First-principles data

Crystal; Space group; Case; Theory; Remark; Result; lab value
trigonal SnGe₄C(112̄0) surface; P3m1; 3.9 Å slab; DFT-PBEsol; -; E_vac − E_F 4.51 eV; -
hexagonal MoN; P6₃/mmc; -; DFT (LDA); -; DOS near E_F (about ±0.4 eV) 0.404 states/eV per atom; -
tetragonal In₅GaP₆; P4̄m2; neutral vacancy on the In sublattice (V_In) (site 3 of 3), cell size N_atoms = 24; DFT-r2SCAN; doubtful: the moment doesn't fit the electron count, so bands are partly filled on this k-mesh; "net spin magnetic moment per cell 1.678 μB; largest atomic spin magnetic moment 0.179 μB"; -
trigonal In₂CS; P3m1; neutral vacancy on the S sublattice (V_S), 36-atom cell, μ_i = μ_i(pure element); DFT-PBEsol; -; formation enthalpy 2.39 eV; -
Ti; Fm-3m; (110) surface, 4.3 Å film; DFT-PBEsol; -; "mean NN distance 2.708 Å; film thickness measured between the outermost atomic centers 2.653 Å; shortest interatomic contact 2.653 Å"; -
rock-salt ZrN(110) surface; Fm3̄m; 6.4 Å slab; DFT-PBEsol; -; E_vac − E_F 2.99 eV; ZrN (Fm-3m): work function = 3.9 eV
trigonal ordered W₀.₅Mo₀.₅S₁.₅Se₀.₅; P3m1; neutral Mo antisite on the W site (Mo_W), 24-atom cell, μ_i = μ_i(pure element); SevenNet-0+D3(BJ) (machine-learned potential); -; formation enthalpy -0.12 eV; -
ordered In₀.₅Ga₀.₅Te₀.₅Se₀.₅; -; two-dimensional structure; DFT (LDA); doubtful; ionization energy 5.55 eV; -
trigonal NiP₂O₆(112̄0) surface; P3̄1m; 9.0 Å slab; DFT-r2SCAN; "not the ground state; doubtful: it includes the strain energy of another functional's geometry"; E_surf 1.43 J/m2; -
monoclinic HfSnSe₄; P2/m; two-dimensional structure, 2-layer slab; r2SCAN+D3(BJ); -; DOS near E_F (about ±0.2 eV) 0.168 states/eV per atom; -
InGaNSb; P3m1; (11-20) surface, 3.9 Å film; DFT-r2SCAN; -; CBM depth below vacuum 3.39 eV; -
CoAuIn2; Cmmm; -; DFT-PBE; doubtful; magnetic moment per atom 0.24 μB/atom; -
cubic YTaMo₄; F4̄3m; -; DFT-r2SCAN; doubtful: it includes the strain energy of another functional's geometry; formation energy 0.10 eV atom⁻¹; -
rhombohedral LiAgCl₂; R3̄m; -; DFT-PBE; doubtful: it includes the strain energy of another functional's geometry; formation energy -1.11 eV atom⁻¹; -
trigonal CdZn₂Te₃; P3m1; -; PBE0@PBE; -; calculated band-gap energy 2.55 eV; -
kyanite (Al₂SiO₅); -; Zn-for-Al substitution (Zn_Al) (site 2 of 4), site fraction 1/8; DFT-PBE; -; "a-axis lattice constant 5.704 Å; lattice parameter b 7.258 Å; c-axis length 7.947 Å; ⟨d⟩ from the doped site to its 6 NNs 2.058 Å; change in average atomic volume 2.098 %"; -